DFT results

ordered SnS0.75Se0.25Te (P3m1), neutral v(Te) defect (site 1 of 4), 36-atom supercell, elemental reference states; GAM (remark: doubtful: it includes the strain energy of another functional's geometry); defect formation energy -1.55 eV
TaNb2C3 (C2/m), O(C) defect (site 1 of 2), 1/18 substitution; PBEsol (remark: doubtful); substitutional energy -2.69 eV